Calculated properties

Compound & System & Theory & Remark & IR intensity per cell with the field normal to the surface [km/mol] \\
\hline
α-cristobalite SiO2(101) with 4.9 single silanols per nm² & band of the Si-O stretch of OH bonded to Hf and Si (one mode per cell) at the reacting site after the step O-Hf(C5H5)(OH)2* + H2O → O-Hf(OH)3* + CpH (earlier: HfCp(NMe2)3 binds at O-H and loses NMe2 as HNMe2, then H2O replaces the grafted group's NMe2 with OH, releasing HNMe2 (twice)), 1.6 nm² cell & rev-vdW-DF2 & not checked against measurements; the product may have lower forms & 12 \\